Computed values

CuNiO2 (C2/m), -1% biaxial strain in the (001) plane
functional: N12
cell volume per atom: 9 A^3/atom